Within ωB97M-V//r2SCAN+rVV10 with a CCSD(T) cluster correction, the etch step (*O)Si(CH3)3 + HF(g) + NH3(g) → *OH + NH3(g) + SiF(CH3)3(g) (HF breaking the last Si-O back bond, with NH3 as the proton's relay) on trimethylsilylated α-cristobalite SiO2(101) with 2.4 OSiMe3 and 2.4 OH per nm² (1.63 nm² cell) (remark: not checked against measurements) is found to have a reaction energy from the separated reactants to the separated products of -0.26 eV, an energy of reaction from the isolated reactants to the adsorbed products, without desorption of -1.28 eV and a total desorption energy of both gaseous products of 1.03 eV. Within hybrid DFT (HSE06), C on O's site next to W on Hf's site in monoclinic HfO2 [P21/c] (charge +1, spin 1/2, on the O site with 4 Hf at a mean 2.20 Å, about C1 symmetry, nucleus: W with 6 O at 1.89 to 2.25 Å and 1 C at 1.91 Å, part of the defect, 1.91 Å from the atom with the most spin) (remark: this charge is never the stable one) is found to have a site spin magnetisation (Voronoi-cell integration) of -0.024 electrons, a s-orbital spin population in the atom's PAW sphere of -0.010 electrons, a d contribution to the site's PAW-sphere spin magnetisation of -0.027 electrons and a f-orbital spin population in the atom's PAW sphere of 0.007 electrons. Within r2SCAN+rVV10, polar orthorhombic (Pca21) Hf0.75Zr0.25O2 with Mg on 3.12% of the cation sites and compensating vacancies on 1.56% of the O sites (stress-free, one quasi-random Hf23Zr8MgO63 cell, uniform polarization reversal with oxygen crossing the cation planes, through Pbcm) is found to have an average anion displacement during polarization switching, measured against the cations of 0.699 Å and an effective anion charge averaged over the switching path of -2.01 e. Within LDA on r2SCAN+rVV10 geometries, a free-standing (110) film of 6 cation layers cut from rutile (P42/mnm) GeO2 (2×1 cell, bare, doped with 1 Hf for Ge per 36 Å² cell, dopants in the middle layers) (remark: not checked against measurements) is found to have a solution energy (taking up monoclinic HfO2 and giving off rutile GeO2) of 1.464 eV per Hf and a doping-induced change in vacuum-level offset (absolute value) of 0.03 eV. the reaction Ru(C6H6)* → Ru* + C6H6* on Al/Ru-terminated RuAl(110) was studied in harmonic transition-state theory on RPBE//rev-vdW-DF2, where its base-10 logarithm of the forward reaction rate constant in s⁻¹ at 200 °C equals -5.0, its base-10 logarithm of the forward reaction rate constant in s⁻¹ at 300 °C equals -2.1, its base-10 logarithm of the forward reaction rate constant in s⁻¹ at 400 °C equals 0.0 and its common logarithm of the rate constant of the back reaction in s⁻¹ per site, at 300 °C and unit coverages equals 8.0. the elementary step N2O* → NO* + N* on EtCp-covered Rh(111) (1.9 EtCp nm⁻²) (1.57 nm² cell) was studied in r2SCAN+rVV10//rev-vdW-DF2 (remark: not checked against measurements; the slab's lower magnetic state isn't used), where its ΔE_rxn (species adsorbed separately) equals -1.83 eV. Within PBEsol on r2SCAN geometries, molybdenum diffusion via vacancies in nickel disilicide [Fm-3m] (on Ni's site, paired with a vacancy of Ni) (remark: the same calculation in r2SCAN missed its lab check; an upper bound) is found to have an activation energy of diffusion at a fixed vacancy concentration of 2.83 eV. Au on V's site in V2AlC [P63/mmc] was studied in PBEsol on r2SCAN geometries (remark: not checked against measurements), where its Au impurity formation energy, referenced to bulk Au and bulk V equals 3.24 eV. the reaction Mo(CH2CHCH2)Cp(CO)2* + H* → Mo(CH2CHCH2)(CO)2* + CpH* on Mo(321) was studied in harmonic transition-state theory on optB88-vdW//rev-vdW-DF2 (remark: the same calculation in rev-vdW-DF2 missed its lab check on barriers; the barrier may be far too high, as the path may not begin at the reactant's lowest pose; only an estimate, as no saddle converged), where its common logarithm of the rate constant of the back reaction in s⁻¹ per site, at 300 °C and unit coverages equals -1.5. Within optB88-vdW//rev-vdW-DF2, CH3 adsorbed on Ru(0001) precovered with 3.1 Me-amd per nm² (1.59 nm² cell, Me-amd: N,N'-dimethylacetamidinate) (remark: the same calculation in rev-vdW-DF2 missed its lab check on clean surfaces) is found to have an energy of adsorption (negative = exothermic) of -1.72 eV. Within LAK on r2SCAN geometries, a Zn atom (bonded to 4 O; 3.68 Å from the defect) at an O vacancy (charge +2; the missing O was bonded to 2 In and 1 Ga; nearest metals In at 2.2 Å, Ga at 2.8 Å, In at 3.0 Å, Zn at 3.2 Å and Ga at 3.3 Å) in amorphous phase of In-Ga-Zn-O with 1:3:2 cation stoichiometry (remark: such values missed their lab check; a learned potential made the glass) is found to have a ⁶⁷Zn quadrupole coupling constant (C_Q) of 26.9 MHz. Within rev-vdW-DF2, Si in place of one Ti atom 5.1 Å below the Si/Ti-terminated TiSi(210) surface (axes b < c < a) (remark: this method missed its lab check on pure metals) is found to have a substitutional formation energy E_form (Si supplied by solid silicon, Ti removed to solid titanium) of 3.88 eV.